transition-state theory with Eckart tunneling on ωB97M-V//ωB97X-D3(BJ) run on gas-phase ligand exchange Pt(CH3)2(cod) + BH3 → PtH(CH3)(cod) + BH2CH3, cod: 1,5-cyclooctadiene (remark: not checked against measurements; overstated, as the saddle lies below the reactants) finished: log10 of the rate constant in cm³ molecule⁻¹ s⁻¹ (100 °C, high-pressure limit) = -12.5, log10 of the rate constant in cm³ molecule⁻¹ s⁻¹ (200 °C, high-pressure limit) = -12.8, log10 of the rate constant in cm³ molecule⁻¹ s⁻¹ (300 °C, high-pressure limit) = -12.9, log10 of the rate constant in cm³ molecule⁻¹ s⁻¹ (400 °C, high-pressure limit) = -13.0
transition-state theory with Eckart tunneling on r2SCAN-D4//ωB97X-D3(BJ) run on the gas-phase ligand exchange IrF6 + Al(CH3)3 → Ir(CH3)F5 + Al(CH3)2F (remark: not checked against measurements; in ωB97M-V at 300 °C it's limited by collisions, so only an upper bound; overstated, as the saddle lies below the reactants; the pair may be trapped as a complex; strong spin-orbit coupling is left out) finished: log10 of the rate constant in cm³ molecule⁻¹ s⁻¹ (100 °C, high-pressure limit) = -9.5, log10 of the rate constant in cm³ molecule⁻¹ s⁻¹ (200 °C, high-pressure limit) = -9.5, log10 of the rate constant in cm³ molecule⁻¹ s⁻¹ (300 °C, high-pressure limit) = -9.4, log10 of the rate constant in cm³ molecule⁻¹ s⁻¹ (400 °C, high-pressure limit) = -9.4